{"compound": "trigonal MoSn₃Se₈", "space_group": "P3m1", "method": "HSE06", "remark": "doubtful", "density of states within about 0.4 eV of the Fermi energy [states/eV per atom]": 0.136}
{"compound": "tetragonal OCl₂", "space_group": "I4₁/amd", "method": "GLLB-SC", "CBM effective mass [m_0]": 1.48}
{"compound": "monoclinic C₄H₆N₆O₃", "space_group": "C2/c", "system": "(001) in-plane biaxial strain of +1.2%", "method": "r2SCAN+D3(BJ)", "calculated bandgap energy [eV]": 2.53}
{"compound": "monoclinic Cd₇S₅Se₂", "space_group": "C2/m", "method": "PBEsol", "length of lattice vector a [angstrom]": 16.85, "length of lattice vector b [angstrom]": 3.860, "lattice constant c [angstrom]": 9.480, "crystal density [g/cm^3]": 6.421, "⟨d_NN⟩ [angstrom]": 2.681, "interaxial angle β in the conventional cell [°]": 112.0}
{"compound": "monoclinic BaPbHgO₂Br₂", "space_group": "Cm", "method": "TPSS", "CBM effective mass [m_0]": 0.75}
{"compound": "orthorhombic Na₃PuO₄", "space_group": "Fmmm", "system": "(001) in-plane biaxial strain of +2.4%", "method": "PET-OMat-S (machine-learned potential)", "energy relative to the unstrained structure [meV atom⁻¹]": 5.749, "mean in-plane normal stress in the tension-positive convention [GPa]": 2.805}
{"compound": "monoclinic Sr₂YBiO₂Te₃", "space_group": "Cm", "method": "r2SCAN", "hole eff. mass (directional harmonic avg.) [m_0]": 0.575}
{"compound": "triclinic C₂₂H₁₈O₂", "space_group": "P-1", "system": "under 0.5 GPa pressure", "method": "r2SCAN+D3(BJ)", "calculated smallest direct gap [eV]": 2.279}
{"compound": "WMo2NbSe8", "space_group": "P3m1", "method": "vdW-DF2", "density of states within about 0.4 eV of the Fermi energy [states/eV per atom]": 0.273}
{"compound": "hexagonal TaCoAl", "space_group": "P-62m", "method": "WC", "remark": "doubtful: it includes the strain energy of another functional's geometry", "formation enthalpy [eV/atom]": -0.39}
{"compound": "hexagonal hafnium nitride (HfN)", "space_group": "P6₃/mmc", "system": "input structure in space group P63/mmc", "method": "revTPSS", "formation enthalpy [eV/atom]": -1.84, "expt.": "HfN (Fm-3m): formation enthalpy = -369.3 kJ/mol (298 K)"}
{"compound": "tetragonal rubidium calcium chloride (RbCaCl₃)", "space_group": "P4/mbm", "system": "at the lattice parameters of RbSrCl₃", "method": "PBEsol", "CBM effective mass [m_0]": 0.42}
{"compound": "monoclinic NaTiSe₄", "space_group": "P2₁/c", "system": "(010) in-plane biaxial strain of +3%", "method": "HSE06", "length of lattice vector a [angstrom]": 13.44, "length of lattice vector b [angstrom]": 7.222, "lattice constant c [angstrom]": 13.49, "crystal density [g/cm^3]": 4.092, "⟨d_NN⟩ [angstrom]": 2.485, "shortest bond length from Na to its first coordination sphere [angstrom]": 3.005}
{"compound": "monoclinic Cd₄Zn₂S₃Te₃", "space_group": "Cm", "system": "(001) in-plane biaxial strain of -0.5%", "method": "HSE06", "length of lattice vector a [angstrom]": 22.66, "length of lattice vector b [angstrom]": 4.233, "lattice constant c [angstrom]": 6.952, "crystal density [g/cm^3]": 5.275, "⟨d_NN⟩ [angstrom]": 2.542, "shortest bond length from S to its first coordination sphere [angstrom]": 2.441}
{"compound": "rhombohedral Sc₈HfP₆", "space_group": "R-3", "system": "under 1.5 GPa pressure", "method": "r2SCAN", "V/N [Å^3/atom]": 20.1}
{"compound": "orthorhombic Fe₃Ir", "space_group": "Immm", "method": "r2SCAN", "length of lattice vector a [angstrom]": 2.919, "length of lattice vector b [angstrom]": 4.173, "lattice constant c [angstrom]": 8.338, "crystal density [g/cm^3]": 11.76, "⟨d_NN⟩ [angstrom]": 2.526}
{"compound": "orthorhombic VMoIr₁₀", "space_group": "Imm2", "method": "PET-OMat-S (machine-learned potential)", "V/N [Å^3/atom]": 14.4}
{"compound": "Sr4Ga6O12S", "space_group": "I-43m", "method": "PBEsol", "CBM effective mass [m_0]": 0.41}
{"compound": "cubic Ba₂FePbO₆", "space_group": "Fm-3m", "system": "under 6 GPa pressure", "method": "r2SCAN", "remark": "not the ground state", "V/N [Å^3/atom]": 13.3}
{"compound": "trigonal ScSiIO₆", "space_group": "P312", "method": "PBEsol", "remark": "doubtful: two programs disagree under PBEsol", "refractive index at 589 nm": 3.857, "extinction coefficient at 589 nm": 0.572}
{"compound": "Mg2CrTaN4", "space_group": "P2/m", "system": "-0.75% uniaxial strain along [100]", "method": "PBEsol", "V/N [Å^3/atom]": 9.8}
{"compound": "tetragonal TiVMoGa₄", "space_group": "I-4m2", "method": "LDA+SOC", "formation enthalpy [eV/atom]": -0.31}
{"compound": "In3GaAl6As6Sb4", "space_group": "C2", "method": "r2SCAN", "V/N [Å^3/atom]": 27.1}
{"compound": "tetragonal Zr₂VCu₃", "space_group": "P4/mmm", "method": "PET-OMat-S (machine-learned potential)", "remark": "without LO-TO splitting", "highest-frequency Γ mode without LO–TO splitting [1/cm]": 209}